crystal & symmetry & theory & result \\
\hline
Au2Pt7Sr3 & R-3m & r²SCAN & density of states at the Fermi level with spin-orbit coupling 0.59 per eV per atom \\
TiWSi & Pnma & r²SCAN & density of states at the Fermi level with spin-orbit coupling 0.41 per eV per atom; E_coh (SOC) 6.20 eV per atom \\
Sn2Al2Sr2Ba & Immm & r²SCAN & density of states at the Fermi level with spin-orbit coupling 0.30 per eV per atom \\
Hf3AuN & Cmcm & r²SCAN & density of states at the Fermi level with spin-orbit coupling 0.53 per eV per atom \\
Ir2RhBa8 & C2/m & r²SCAN+rVV10 & density of states at the Fermi level with spin-orbit coupling 0.67 per eV per atom \\
Sr3NiSn3 & C2/m & r²SCAN & density of states at the Fermi level with spin-orbit coupling 0.46 per eV per atom \\
SnAuPd6 & P4/mmm & r²SCAN & density of states at the Fermi level with spin-orbit coupling 0.69 per eV per atom \\
SnCo2Ti2 & Cmmm & r²SCAN & density of states at the Fermi level with spin-orbit coupling 0.59 per eV per atom \\
Bi7Sm3 & Immm & r²SCAN+rVV10 & density of states at the Fermi level with spin-orbit coupling 0.46 per eV per atom \\
Zn3Au2Sc2 & C2/m & r²SCAN & density of states at the Fermi level with spin-orbit coupling 0.48 per eV per atom \\
SnAgCs2Cl6 & I4/mmm & r²SCAN+rVV10 & density of states at the Fermi level with spin-orbit coupling 0.13 per eV per atom \\
SrPt3Si2 & P6/mmm & r²SCAN & density of states at the Fermi level with spin-orbit coupling 0.57 per eV per atom \\